| formula | space group | case | functional | remark | result |
|---|---|---|---|---|---|
| elementary step Mo(NH)(OH)Cl2* → Mo(OH)Cl2* + NH* on the Mo/N termination of β-Mo2N(001) | - | - | harmonic transition-state theory on rev-vdW-DF2 | this method missed its lab check on barriers; the program warned about an electronic state | log10 k_fwd (s⁻¹) at 200 °C -2.0; log10 k_fwd (s⁻¹) at 300 °C 0.6; log10 k_fwd (s⁻¹) at 400 °C 2.4 |
| amorphous oxide with a metal composition of In:Ga:Zn = 1:1:2 | - | Zn atom (bonded to 4 O; 3.56 Å from the defect) at an O vacancy (charge 0; the missing O was bonded to 1 Ga and 3 Zn; nearest metals Ga at 1.4 Å, Zn at 1.7 Å, Zn at 2.0 Å, Zn at 2.2 Å and In at 2.9 Å) | r²SCAN | such values missed their lab check; a learned potential made the glass | ⁶⁷Zn quadrupole coupling C_Q (eQV_zz/h) 11.7 MHz; quadrupolar asymmetry parameter η_Q 0.72 |
| a free-standing (101) film of 6 cation layers cut from polar orthorhombic (Pca21) Hf0.5Zr0.5O2 | - | polar axis c, Hf and Zr in alternate planes, with 1 × (OH⁻ added on the positive face and H⁺ added on the negative face) per 37 Å² cell | r2SCAN+rVV10 | not checked against measurements | σ_surf along the 5.04 Å cell vector (tension-positive convention) 0.61 N/m; surface stress component perpendicular to the 5.04 Å axis (positive in tension) 5.43 N/m; absolute shear surface stress along the 5.04 Å lattice vector 1.49 N/m |
| CoSi | P213 | Ir on Co's site | r2SCAN + defect scattering theory | not checked against measurements; only the initial slope, as a whole at.% may add far less; may not be converged with the cell's size; spin-orbit coupling would change it | residual resistivity per atomic percent in the dilute limit 46.4 μΩ cm per at.% |
| amorphous InGaZnO4 generated with a cooling rate of 270 K/ps | - | O atom (bonded to 1 In and 3 Zn; to 1 In, 1 Ga and 2 Zn without the defect; 2.25 Å from the defect) at an O vacancy (charge +2; the missing O was bonded to 1 In, 1 Ga and 2 Zn; nearest metals Zn at 1.6 Å, In at 2.3 Å, Zn at 2.3 Å, Ga at 2.7 Å and In at 3.4 Å) | r²SCAN | such values missed their lab check; a learned potential made the glass | ¹⁷O quadrupole coupling constant (C_Q) 2.07 MHz; quadrupolar asymmetry parameter η_Q 0.63 |
| gas-phase reaction SiCl4 + (CH3)3CNH2 → SiCl3NHC(CH3)3 + HCl | - | - | ωB97X-D3(BJ) | - | ΔS‡(298 K, 1 bar) relative to separated reactants on the singlet surface -173.2 J/(mol K); zero-point energy of the singlet transition state relative to the separated reactants 4.2 kJ/mol |
| ZnF2 (110) surface | - | ligand transfer F* + SiCl4 → Cl* + SiFCl3, which hands Cl to a top Zn atom (originally bonded to 5 F), cell area 1.65 nm² | RPBE//r2SCAN+rVV10 | r2SCAN+rVV10 missed its lab check on barriers | intrinsic activation energy (relative to the adsorbed reactant) 0.67 eV; apparent activation barrier relative to the separated reactants 1.04 eV; reverse barrier height referenced to the adsorbed products 0.69 eV; overall activation energy with desorption included, taken as the largest climb from any state to a later one 1.04 eV |
| the reaction SiFN(CH3)2* → N(CH3)2* + SiF* on Si-terminated CoSi2(111) | - | - | rev-vdW-DF2 | this method missed its lab check | forward barrier E_a,fwd, referenced to the adsorbed reactant 0.47 eV |